## O-site N dopant in amorphous InGaZnO (In/Ga/Zn = 3/1/1), parent site O, CN = 4: Ga (2.00 Å), In (2.19, 2.32, 2.34 Å)
DD-PBE0 results
remark: a learned potential made the glass; not checked against measurements, and a related check on crystals missed; one site in one model
ΔE_rxn of O vacancy filling (½N2 reference, charge 0 → -1, E_F = E_C, negative when favored): -0.47 eV
ΔE_rxn of O vacancy filling (½N2 reference, charge +2 → -1, E_F = E_C, negative when favored): -0.38 eV

## O-site F dopant in amorphous InGaZnO (In/Ga/Zn = 2/1/1), where the host O had one 1.87 Å bond to Ga and two bonds to In of 2.05 and 2.14 Å
DD-PBE0 results
remark: a learned potential made the glass; not checked against measurements; one site in one model
ΔE_rxn of O vacancy filling (½F2 reference, charge 0 → +1, E_F = E_C, negative when favored): -3.63 eV
ΔE_rxn of O vacancy filling (½F2 reference, charge +2 → +1, E_F = E_C, negative when favored): -5.36 eV

## O-site F dopant in amorphous InGaZnO (In/Ga/Zn = 1/4/1), site-averaged value
DD-PBE0 results
remark: a learned potential made the glass; not checked against measurements
ΔE_rxn of O vacancy filling (½F2 reference, charge 0 → +1, E_F = E_C, negative when favored): -3.82 eV
ΔE_rxn of O vacancy filling (½F2 reference, charge +2 → +1, E_F = E_C, negative when favored): -5.37 eV

## N dopant at the O site of amorphous In-Zn-O with cation ratio In:Zn = 1:5, at an O site with original Zn–O bond lengths of 1.94, 1.94, 2.03 and 2.14 Å
HSE06 (relaxed in HSE06) results
remark: a learned potential made the glass; not checked against measurements, and a related check on crystals missed; one site in one model
ΔE_rxn of O vacancy filling (½N2 reference, charge 0 → -1, E_F = E_C, negative when favored): 1.23 eV
ΔE_rxn of O vacancy filling (½N2 reference, charge +2 → -1, E_F = E_C, negative when favored): 1.91 eV